Task: estimate the SevenNet-0 (machine-learned potential) result for AgF3Hg2 in P-3m1, No. 164.
Answer: lowest optical phonon at the zone centre (negative if imaginary) -128.1 cm⁻¹

Q: What does PET-MAD-S 1.6 (machine-learned potential) give for AuGeLi2 in F-43m, No. 216?
A: The lowest optical phonon at the zone centre (negative if imaginary) is 125.3 cm⁻¹.

Q: What does GGA-PBEsol give for Ba2BiO6Ta in R-3, No. 148?
A: The lowest optical phonon at the zone centre (negative if imaginary) is 17.56 cm⁻¹.

Task: estimate the PBE+D3(BJ) result for O2SnZn in P4mm, No. 99.
Answer: lowest optical phonon at the zone centre (negative if imaginary) 144.7 cm⁻¹

Task: estimate the GGA-PBEsol result for hcp copper (+1% equibiaxial strain in (0001)).
Answer: lowest optical phonon at the zone centre (negative if imaginary) 112.3 cm⁻¹

Q: What does PET-OMat-S (machine-learned potential) give for ruthenium aluminide in P-6m2, No. 187 (in the unit cell of AgAl)?
A: The lowest optical phonon at the zone centre (negative if imaginary) is 146.2 cm⁻¹.

Q: What does PET-OMat-S (machine-learned potential) give for InGa2Sb3 in P3m1?
A: The lowest optical phonon at the zone centre (negative if imaginary) is 31.24 cm⁻¹.

Q: What does MACE-MPA-0 (machine-learned potential) give for ordered Ta0.25Nb0.75C in C2/m, No. 12?
A: The lowest optical phonon at the zone centre (negative if imaginary) is 103.6 cm⁻¹.

Task: estimate the SevenNet-l3i5+D3(BJ) (machine-learned potential) result for AlGa2InO6 in P-3m1, No. 164.
Answer: lowest optical phonon at the zone centre (negative if imaginary) 95.01 cm⁻¹

Task: estimate the PET-OMat-S+D3(BJ) (machine-learned potential) result for Ta2NbVO10 in Pmm2.
Answer: lowest optical phonon at the zone centre (negative if imaginary) -430.8 cm⁻¹

Q: What does PET-OMat-S (machine-learned potential) give for Au3Ag3In2 in P-6m2?
A: The lowest optical phonon at the zone centre (negative if imaginary) is 35.41 cm⁻¹.

Task: estimate the GGA-PBEsol result for ordered Zr0.5Hf0.5O2 in P2_1/c, No. 14 (-0.75% strain applied along the [001] axis).
Answer: lowest optical phonon at the zone centre (negative if imaginary) 84.68 cm⁻¹

Task: estimate the GGA-PBE result for NiAs-type PtSn.
Answer: lowest optical phonon at the zone centre (negative if imaginary) 69.80 cm⁻¹

Task: estimate the SevenNet-l3i5 (machine-learned potential) result for Hg2Si2Sr in Imm2, No. 44.
Answer: lowest optical phonon at the zone centre (negative if imaginary) -55.78 cm⁻¹

Task: estimate the WC result for a two-dimensional crystal of BrCdI (under an in-plane biaxial strain of +1.6%).
Answer: lowest optical phonon at the zone centre (negative if imaginary) 66.21 cm⁻¹

Task: estimate the PET-MAD-S 1.6 (machine-learned potential) result for CsF6HfTl in P3m1, No. 156.
Answer: lowest optical phonon at the zone centre (negative if imaginary) 35.91 cm⁻¹